First-principles data

Calculations on ZrGeO4 [I41/a] with DFT (PBEsol) yield a calculated band gap E_g of 3.91 eV.